RPBE gives HfNbB4 [Pmmm] (remark: doubtful: it includes the strain energy of another functional's geometry) an enthalpy of mixing ΔH_mix from the P6/mmm end members HfB2 and NbB2 of 4.62 meV atom⁻¹. RPBE predicts that Hf3NbB8 [P6/mmm] (remark: doubtful: it includes the strain energy of another functional's geometry) has an enthalpy of mixing ΔH_mix from the P6/mmm end members HfB2 and NbB2 of 1.83 meV atom⁻¹.